| Formula | Space group | Functional | Result |
|---|---|---|---|
| Ir-Au-In compound Ir₃Au₂In₈ | Cmmm | r²SCAN | ε2^inter(0.5 eV) 54; ε2^inter(0.75 eV) 53; ε2^inter(1 eV) 36; ε2^inter(1.25 eV) 26; ε2^inter(1.5 eV) 22; ε2^inter(2 eV) 14 |
| thallium manganese tin chloride Tl₂MnSnCl₆ | R-3 | r2SCAN+U+rVV10 | average net Bader charge per Tl atom 0.78 e; average net Bader charge per Mn atom 1.46 e; average net Bader charge per Sn atom 1.36 e; average net Bader charge per Cl atom -0.73 e |
| AuO(OH) | P-1 | r²SCAN | ⟨V_Bader⟩(Au) 19.6 Å3; ⟨V_Bader⟩(O) 12.9 Å3; ⟨V_Bader⟩(H) 1.2 Å3 |
| C7H8N2O8 | P-1 | HSE | computed E_gap 4.02 eV |
| MgCd4Se5 | R3m | HSE | computed E_gap 1.77 eV |
| Pt-Mn-Al compound Pt₂MnAl | P4/mmm | r²SCAN | C11 324 GPa; C12 76.3 GPa; C13 155 GPa; C33 274 GPa; C44 102 GPa; C66 69.5 GPa |
| C₁₈H₁₃Cl₂N₃OS | P-1 | r2SCAN+rVV10 | m*_DOS (electrons) 7.5 m0; effective density of states in the conduction band at 300 K 5.2e+20 cm^-3; ΔE to next CB 0.10 eV; hole eff. mass 33 m0; hole density-of-states effective mass 14 m0; hole effective density of states (Nv) at 300 K 1.3e+21 cm^-3 |
| In₂ClF | P2₁/m | HSE | computed direct band gap 1.37 eV; computed SOC-corrected band gap 0.41 eV |
| TbCoO3 | Pnma | r2SCAN+U | b-axis hole effective mass 4.9 m0; a-axis hole effective mass 5.6 m0; mh* (∥ c) 9.6 m0 |
| silver gold indium sulfide AgAuIn₂S₄ | I-42m | r2SCAN+rVV10 | m*_DOS (electrons) 0.057 m0; effective density of states in the conduction band at 300 K 3.5e+17 cm^-3; ΔE to next CB 2.55 eV; hole eff. mass 0.79 m0; hole density-of-states effective mass 1.5 m0; hole effective density of states (Nv) at 300 K 4.5e+19 cm^-3 |
| SmGdO2Cl2 | P4mm | r²SCAN | shortest Gd–O distance 2.28 angstrom; shortest Sm–O distance 2.30 angstrom; shortest Sm–Cl distance 3.08 angstrom |
| ZrTiNi2 | P21/m | r²SCAN | E_form -0.42 eV atom⁻¹ |
| calcium titanium fluoride CaTiF₅ | C2/c | r2SCAN+U | electron effective mass at 2° from the c axis 2.8 m0; electron effective mass at 2° from the normal to the bc plane 40 m0 |
| Ba₂AmTeO₆ | R-3 | HSE | computed direct band gap 1.87 eV |
| lithium vanadium fluoride LiVF₄ | P2/c | r2SCAN+U | m*_DOS (electrons) 8.5 m0; effective density of states in the conduction band at 300 K 6.2e+20 cm^-3; separation between the lowest conduction band and the next one of the same spin 0.11 eV; energy offset to the CBM of the other spin channel 1.26 eV; hole eff. mass 42 m0; hole density-of-states effective mass 25 m0 |
| La-Mg-Ir compound La₃Mg₄Ir₄ | Immm | r²SCAN | abs. cross section per particle volume (small sphere in water, 400–700 nm) 14 μm²/μm³; abs. cross section per particle volume (small sphere in water, 700–1350 nm) 4.3 μm²/μm³ |